MnCoB2 [Pmc21], at 6 GPa; DFT-r2SCAN; polycrystalline longitudinal elastic wave velocity v_l: 8.449 km/s; speed of sound (shear waves, polycrystal): 4.829 km/s; θ_D from the mean sound velocity: 803.9 K
intermetallic ZnY2Pd3 [P4/mmm, #123], +2% isotropic strain within the (001) plane; DFT-PBEsol (remark: doubtful: the k-mesh, or the interpolation on it, may be too coarse); DOS within ~0.2 eV of E_F: 0.501 states/eV per atom; ΔE vs. the undeformed cell: 7.154 meV/atom; average in-plane normal stress (+ tensile, − compressive): 3.056 GPa
ζ′-SnAu5, -4.5% isotropic strain within the (11-20) plane; DFT-r2SCAN; DOS within ~0.2 eV of E_F: 0.287 states/eV per atom
C10H10F6ClN2P [C2/m, #12], strained +1.5% in shear between [100] and [010]; rVV10; ΔE vs. the undeformed cell: 0.009 meV/atom; shear stress component: 0.018 GPa
intermetallic DyCuPb [P4222, #93]; HISS (remark: doubtful: the cells may be in different spin or electronic states, so their differences needn't come from the stated change); magnetic moment: 1.81 μB per atom
Ca4SbAsBr2 [I-4m2, #119]; DFT-HSE06; computed bandgap energy: 2.07 eV
Ge5C3 [P-43m, #215]; DFT (LDA); computed bandgap energy: 0.00 eV
Y2ZnSnO6 (yttrium zinc tin oxide) [C2/m, #12], at 7.5 gigapascals; DFT-HSE06; computed smallest valence-to-conduction band gap at the same k-point: 4.684 eV; median of the optical transition energies: 10.55 eV
intermetallic TiRuNi3Co3 [Amm2, #38]; PBEsol+SOC; magnetic moment: 0.71 μB per atom
Nb5MnAu4 [P4/mmm]; DFT (LDA) (remark: doubtful: it includes the strain energy of another functional's geometry); E_f: -0.09 eV atom⁻¹
La2AgSi [Fm-3m]; r²SCAN+rVV10; E_f: -0.48 eV atom⁻¹
Mn6S3SeTe2 [Cm, #8], same cell size and shape as Zn6S3SeTe2; DFT-HSE06 (remark: doubtful: the cells may differ in a second way, such as a distortion that only some of them made, so their differences needn't come from the stated change); computed bandgap energy: 0.00 eV